Task: estimate the B2GP-PLYP-D3(BJ)//ωB97X-D3(BJ) result for the gas-phase dissociative electron attachment e⁻ + MePO3H2 → CH3PO2OH + H⁻ (parent molecule: methylphosphonic acid) (remark: not checked against measurements).
Answer: thermodynamic threshold (T = 0 K) 4.28 eV

Q: What does CCSD(T)//ωB97X-D3(BJ) give for the gas-phase dissociative electron attachment e⁻ + GaHBr2 → GaBr2 + H⁻ (remark: not checked against measurements)?
A: The thermodynamic threshold (T = 0 K) is 2.50 eV.

Task: estimate the B2GP-PLYP-D3(BJ)//ωB97X-D3(BJ) result for the gas-phase dissociative ionization e⁻ + PGMEA → CH3OCH2CH(CH3)OCO + CH3⁺ + 2 e⁻ (parent molecule: 1-methoxy-2-propyl acetate) (remark: this method's mean absolute error is over its lab check's limit).
Answer: thermodynamic threshold (T = 0 K) 13.67 eV

Task: estimate the B2GP-PLYP-D3(BJ)//ωB97X-D3(BJ) result for the gas-phase dissociative electron attachment e⁻ + Ge(NH2)2 → Ge(NH2) + NH2⁻ (remark: not checked against measurements).
Answer: thermodynamic threshold (T = 0 K) 2.94 eV